Simulation summary

formula  case  theory  remark  specific surface energy (mean of both faces, relative to the equally strained crystal) [J m-2]  energy relative to the unstrained bulk monoclinic (P21/c) phase [meV per cation]  absolute vacuum-level difference between the two surfaces [eV]
free-standing ZrO2 slab (parent phase: tetragonal P42/nmc, orientation: (110), cation layers: 6)  indexed on a 3.6 × 3.6 × 5.2 Å cell, at -1.5% biaxial strain, bare  LDA on r²SCAN+rVV10 geometries  not checked against measurements; it may have no barrier to the lower form; only metastable  2.1  594.9  0.01